luzonite Ga3AlAs4 (P-43m), interstitial Mn, an ordered alloy by DFT-HSE06 (remark: a lower state may be missing; this method missed its lab check on levels) -> ZPL (h⁺ capture at q = +1) 1.25 eV, lattice reorganization energy λ (h⁺ capture, initial q = +1) 0.57 eV, peak photon energy emitted if hole capture by the +1 charge state is radiative 0.67 eV, emission FWHM at 300 K for hole capture in charge state +1 0.42 eV
alpha-Bi2Se3, interstitial C by DD-RSH-CAM (remark: a lower state may be missing; this method missed its lab check on levels) -> ZPL (h⁺ capture at q = +3) 0.45 eV, lattice reorganization energy λ (h⁺ capture, initial q = +3) 0.32 eV, mean energy of the phonons coupled to hole capture by a centre of charge +3 25 meV, lower bound on the HR factor for hole capture at charge +3 12.6, classical NMP hole-capture barrier (initial charge state +3) 0.01 eV